crystal & space group & system & method & D(E) averaged from about 0.2 eV below to about 0.2 eV above E$_F$ [states/eV per atom] & strain energy E$_s$ [meV per atom] & average in-plane normal stress (+ tensile, − compressive) [GPa] \\
\hline
Ti5CN4 & I4/m & +0.8% biaxial strain in the (001) plane & r2SCAN & 0.389 & 2.077 & 4.697 \\